Computed values

| Formula | Symmetry | Case | Theory | Remark | Result | observed |
|---|---|---|---|---|---|---|
| Mg2Cd2HgTe5 | Imm2 | (100) biaxial strain, ε = -1.6% | r²SCAN | - | longest center-to-vertex distance in the Hg coordination polyhedron 2.840 angstrom; out-of-plane strain ε⊥ for the (100) orientation 1.497 % | - |
| TaWTi2Si4 | Pmm2 | - | r²SCAN | - | cell volume per atom 15.0 Å3/atom | - |
| MgCdSe2 | R3m | - | HSE | doubtful: it includes the strain energy of another functional's geometry | total-energy difference E − E_P-4m2 2.16 meV/atom | - |
| Ba2PbSnSe3S | Pm | - | HSE | - | cell volume per atom 32.3 Å3/atom | - |
| LiMoOsGa | F-43m | on the lattice of LiMoOsAl | LDA | - | density of states within about 0.2 eV of the Fermi energy 0.137 states/eV per atom | - |
| 4H-ZnS | P63mc | at a pressure of 7.5 GPa | HSE12s | - | theoretical Eg^dir 3.995 eV | ZnS (4H, P63mc) at ambient pressure: band gap 3.85 eV |
| C14 ZrAl2 | - | - | r²SCAN | - | mass density 4.571 g/cm^3; average nearest-neighbor distance ⟨dNN⟩ 2.767 angstrom; lattice parameter a 5.278 angstrom; cell parameter along the c axis 8.744 angstrom; average nearest-neighbor distance at the 16-coordinate Zr site 3.141 angstrom | density 4.561 g/cm³ (X-ray density), a = 5.271, c = 8.758 Å (C14) |
| NaGaGe | P63/mmc | with the lattice vectors of NaGaSi | HSE | - | theoretical Eg^dir 0.994 eV | - |
| h-MgO | P63/mmc | +0.75% biaxial strain in the (11-20) plane | TPSSh | - | theoretical E_gap 4.29 eV | unstrained MgO (rock salt, Fm-3m): band gap 7.7 eV |
| Ga4Al2N4SbP | Cm | (100) biaxial strain, ε∥ = +3%, ε⊥ = 0 | r²SCAN | - | average nearest-neighbor distance ⟨dNN⟩ 2.061 angstrom; shortest center-to-vertex distance in the N coordination polyhedron 1.948 angstrom; longest center-to-vertex distance in the N coordination polyhedron 2.130 angstrom | - |
| NbZr3Ti2N6 | P-3m1 | - | PET-OMat-S (machine-learned potential) | without LO-TO splitting | maximum zone-center phonon frequency (no LO-TO splitting) 536 1/cm | - |
| Ta2Co | I4/mcm | (110) biaxial strain, ε = -1% | r²SCAN+SOC | - | E_strain 3.079 meV/atom; ⟨σ∥⟩ (tension positive) -3.330 GPa | - |